Calculated properties

trigonal tantalum nitride (Ta<sub>2</sub>N) (space group P-31m), substitutional vanadium on the Ta site, 1 in every 18 substituted
functional: r²SCAN+SOC
substitutional energy: 0.19 eV

orthorhombic hafnium platinum silicide (HfPtSi) (space group Pnma), Zn<sub>Pt</sub>, 1 in every 8 substituted
functional: DFT-r2SCAN
substitutional energy: 2.30 eV

monoclinic intermetallic Sc<sub>5</sub>Ga<sub>3</sub> (space group C2/m), Lu<sub>Sc</sub> (site 3 of 4), 1 in every 20 substituted
functional: r²SCAN+SOC
remark: doubtful: it includes the strain energy of another functional's geometry
substitutional energy: 0.04 eV

trigonal hafnium zirconium niobium sulfide (Hf<sub>2</sub>Zr<sub>2</sub>NbS<sub>10</sub>) (space group P3m1), Se<sub>S</sub> (site 4 of 10), 1 in every 30 substituted
functional: rMS-RPBEl
remark: doubtful: it includes the strain energy of another functional's geometry
substitutional energy: 0.34 eV

Na2HgSnSe4 (space group I-4), Ga substituting for Hg, 1 in 4
functional: TM
remark: doubtful: it includes the strain energy of another functional's geometry
substitutional energy: -0.49 eV

tetragonal BaBi<sub>4</sub>O<sub>6</sub>Cl<sub>2</sub> (space group I4/mmm), I<sub>Cl</sub>, 1 in every 4 substituted
functional: rVV10
substitutional energy: 0.72 eV

Ba3Sn2O7 (space group I4/mmm), Ta substituting for Sn, 1 in 4
functional: DFT-HSE06
remark: doubtful: it includes the strain energy of another functional's geometry
substitutional energy: -3.18 eV

orthorhombic potassium copper sulfide (KCuS) (space group Pnma), Cd<sub>Cu</sub>, 1 in every 8 substituted
functional: DFT-r2SCAN
substitutional energy: 1.28 eV

In2Al4AsSb5 (space group P1), Mg substituting for In (next to 1 As and 3 Sb), 1 in 4
functional: DFT-HSE06
remark: doubtful: it includes the strain energy of another functional's geometry
substitutional energy: 0.21 eV

La6In2CO (space group Fm-3m), Si substituting for C, 1 in 4
functional: DFT-r2SCAN
remark: doubtful
substitutional energy: 1.27 eV

anti-ReO3 Cu<sub>3</sub>N, Ir<sub>Cu</sub>, 1 in every 24 substituted
functional: DFT-PBEsol
remark: doubtful
substitutional energy: 1.74 eV

hexagonal intermetallic CaAg<sub>6</sub>Ga<sub>4</sub> (space group P-6m2), Au<sub>Ag</sub> (10-fold site), 1 in every 18 substituted
functional: DFT-r2SCAN
substitutional energy: -0.59 eV

half-Heusler ScRhTe, Ir<sub>Rh</sub>, 1 in every 8 substituted
functional: PET-OMat-S+D3(BJ) (machine-learned potential)
substitutional energy: 0.51 eV

tetragonal PdS, Br<sub>S</sub>, 1 in every 16 substituted
functional: DFT-PBEsol
substitutional energy: 0.83 eV

trigonal intermetallic La<sub>2</sub>Fe<sub>3</sub> (space group P-3m1), Ru<sub>Fe</sub> (6-fold site), 1 in every 18 substituted
functional: PET-OMat-S (machine-learned potential)
substitutional energy: -0.03 eV

trigonal TaMo<sub>3</sub>Se<sub>7</sub>Te (space group P3m1), Br<sub>Te</sub>, 1 in every 4 substituted
functional: DFT-r2SCAN
remark: doubtful: it includes the strain energy of another functional's geometry
substitutional energy: 0.06 eV